formula, symmetry, system, functional, remark, result, measured
HfSiC2, P63mc, -, GGA-PBEsol, -, unit cell dimension a 3.342 Å; unit-cell parameter c 10.73 Å; mass per unit volume 7.380 g/cm^3; average nearest-neighbor distance 1.945 Å, -
germanium monoselenide (GeSe), -, "free-standing 2D crystal, -0.8% equibiaxial in-plane strain", GGA-PBE, -, electron affinity 3.54 eV, -
Mg3H4O5, P-3m1, -, GW (G₀W₀@PBE), -, calculated VBM–CBM gap 6.59 eV, -
wurtzite indium(III) nitride, P63mc, -, r2SCAN+rVV10, doubtful: the gap is so narrow that the bands may be crossed or inverted, calculated Eg (direct) 0.063 eV, band gap = 0.7 eV (approximate)